Calculated properties

When LaAuSTe (R-3m) is calculated with HSE06+D3(BJ) (remark: doubtful), the calculated Eg^dir is 0.271 eV.

We ran HSE06 on a substitutional Ga impurity at the Al site (next to 9 Al and 3 Cu) in CoCuAl4 (P3m1) (1 in 16) (remark: doubtful) and found that its substitutional energy is 0.10 eV.